{"compound": "amorphous indium gallium zinc oxide with an atomic ratio of In:Ga:Zn = 2:1:1", "system": "O atom (bonded to 1 In, 1 Ga and 1 Zn; to 2 In, 1 Ga and 1 Zn without the defect; 2.76 Å from the defect) at interstitial H (charge -1; as H on metal; nearest metals In at 1.8 Å, Zn at 2.0 Å, In at 2.8 Å, In at 2.9 Å and Ga at 2.9 Å)", "method": "LAK on r2SCAN geometries", "remark": "such values missed their lab check; a learned potential made the glass; usually not the lowest form at this charge", "C_Q(¹⁷O) [MHz]": -3.95}
{"compound": "amorphous InGaZnO₄ (a-InGaZnO₄)", "system": "O atom (bonded to 2 In and 1 Ga at 1.85 to 2.14 Å) (the higher in coupling of 2 such), defect-free, melt-quenched sample 4", "method": "r2SCAN with semicore states", "remark": "such values missed their lab check; a learned potential made the glass", "C_Q(¹⁷O) [MHz]": 5.43}